Computed values

crystal & theory & remark & Eth (thermochemical, 0 K) [eV] \\
\hline
process e⁻ + Ni(CO)2(PF3) → Ni(CO)(PF3)⁻ + CO (DEA, gas phase) & ωB97M-V//ωB97X-D3(BJ) & not checked against measurements; the double hybrid and the other functionals disagree & 0.78 \\
gas-phase dissociative ionization e⁻ + SiMe(OMe)3 → Si(OMe)3 + CH3⁺ + 2 e⁻ & r2SCAN-D4//ωB97X-D3(BJ) & not checked against measurements & 13.95 \\
electron-impact dissociative attachment of GaHBr gas forming GaH and Br⁻ & PBE0-D3(BJ)//ωB97X-D3(BJ) & not checked against measurements & -0.78 \\
gas-phase dissociative electron attachment e⁻ + SnMe3(CF3) → SnMe3 + CF3⁻ & B2GP-PLYP-D3(BJ)//ωB97X-D3(BJ) & not checked against measurements & 1.35 \\